DFT results

potassium hexabromoplatinate (K$_{2}$PtBr$_{6}$) [#128]; DFT (PBEsol) (remark: doubtful); m$_{h}$* (harmonic average over directions): 1.114 m₀
C$_{22}$H$_{15}$I$_{2}$O$_{6}$P [#1]; DD-RSH-CAM; theoretical band-gap energy: 5.2 eV